* tetragonal TlAgTe2 [P4/nmm]: r²SCAN+rVV10 shear modulus 11 GPa, Young's modulus 30 GPa
* triclinic AlTiO3 [P-1]: DFT (r2SCAN) bulk modulus 237 GPa
* Al2SeS [R3m]: HSEsol volume 24 Å³/atom
* orthorhombic BaLaYSnOS [Cmcm]: r²SCAN+rVV10 energy of formation -2.0 eV/atom
* MgSb2O6 [P42/mnm]: DFT (r2SCAN) density 5.99 g/cm³, cohesive energy 4.60 eV/atom; vs measured: density = 5.7 g/cm³ (bystromite)
* tetragonal K5AuSe2 [I4/mcm]: hybrid DFT (HSE06) calculated band gap 0.0 eV
* Ba3IF5 [P4/nmm]: DD-r²SCANH with spin-orbit coupling calculated band gap 6.5 eV
* (01-15) rhombohedral CuAl2Cr3S8 surface [R3m]: DFT (r2SCAN) surface energy 0.7 J/m2
* rhombohedral Na2Pb2TeSe2 [R-3m]: r²SCAN+rVV10 binding energy of a hydrogen-like donor 1.7 meV, orbital radius of a hydrogen-like donor 79.6 Å, static permittivity that screens a point charge 56.0
* monoclinic Nb2W2O11 [C2/m]: hybrid DFT (HSE06) calculated least direct gap 4.13 eV, calculated band gap with spin-orbit coupling 3.25 eV
* tetragonal K3NaIr8Zn4Ge8 [P4mm]: r²SCAN+rVV10 density 8.98 g/cm³, energy above competing phases 157 meV/atom, cohesive energy 4.50 eV/atom, states at Fermi level 0.25 per eV per atom
* hexagonal Zr16N16H [P-6m2], NSP calculation: DFT (r2SCAN) calculated band gap 0.0 eV
* RbKNa2Bi2Si2O7(CO3)2 [P1]: hybrid DFT (HSE06) calculated least direct gap 5.37 eV
* tetragonal Hg4TeSeS2 [I-42m]: r²SCAN+rVV10 share of the equilibrium shape on {001} 11 %
* rhombohedral In4TiSe4S4 [R3m]: r²SCAN+rVV10 volume 24 Å³/atom
* Ti3Sn2O8 [Pbam]: DFT (r2SCAN) density 3.59 g/cm³, energy above competing phases 68 meV/atom, cohesive energy 6.00 eV/atom
* hexagonal CsCdAs [P-6m2]: r²SCAN+rVV10 energy of the cheapest swap of two unlike atoms 1.82 eV
* CuTiRuO6 [P42nm]: DFT (r2SCAN) net moment 0.1 μB/atom
* (201) tetragonal Ni3Al2Si3 surface [P4/nmm], NSP calculation: DFT (r2SCAN) work function 4.8 eV
* monoclinic CsMo6O16F5 [C2]: HSE06+D3 calculated band gap 3.9 eV
* CsHf4Zr2N7 [R-3m]: DFT (r2SCAN) shear modulus 104 GPa, Young's modulus 263 GPa
* rhombohedral Lu2Se3 [R-3m]: r²SCAN+D4 energy of formation -2.0 eV/atom
* orthorhombic Nd3Ni2In2Sn5 [Cmmm]: DFT (r2SCAN) shear modulus 37 GPa, Young's modulus 96 GPa
* orthorhombic Rb2ZnO2 [Ibam]: the study of doping limits (r²SCAN, against HSE06's band edges) p-type doping limit above the valence-band top 0.14 eV, n-type doping limit below the conduction-band bottom 0.74 eV
* trigonal Ba4Au2WO6 [P-3m1]: DFT (r2SCAN) volume 24 Å³/atom
* tetragonal CoSc2O4 [P4122]: r²SCAN+U energy of formation -3.1 eV/atom
* monoclinic InAs3O6 [P21]: DFT (r2SCAN) net moment 0.0 μB/atom
* (111) orthorhombic ZrMo3N6 surface [Pmn21]: DFT (r2SCAN) surface energy 2.5 J/m2
* (001) orthorhombic MoS3 surface [Ama2]: r²SCAN+rVV10 (remark: perhaps lowered by a distortion) surface energy 0.1 J/m2
* orthorhombic Co5Si3 [Pbam]: DFT (r2SCAN) volume 10 Å³/atom
* cubic CaNi7Pt48Zn7Sn [F-43m]: DFT (r2SCAN) energy of formation -0.3 eV/atom
* Pt2Ga [Fm-3m], (210) surface: DFT (r2SCAN) work function 5.0 eV